Simulation summary

With r²SCAN, we obtain for extra H atom at an interstitial site near the amorphous ZrO2/amorphous Al2O3 interface (host a-ZrO2, depth from interface 2: 5.8 Å, bonded neighbors: 1 O at q = +1, 2 Zr at q = -1) (remark: one site in one model; a metastable level in HSE06; the glass itself may hold the carrier; the H stays a proton, with its electrons on the stack's own atoms; the same calculation in HSE06 missed its lab check) a transition level above valence band of amorphous ZrO2 (+1/0) of 3.78 eV. Calculations on extra H atom at an interstitial site near the amorphous ZrO2/amorphous SiO2 interface (host a-ZrO2, depth from interface 1: 4.6 Å, bonded neighbors: 1 O at q = +1, 3 Zr at q = -1) with TASK (remark: one site in one model; a metastable level in HSE06; the H stays a proton, with its electrons on the stack's own atoms; its depth differs with its charge; the same calculation in HSE06 missed its lab check) yield a transition level above valence band of amorphous ZrO2 (0/-1) of 1.98 eV.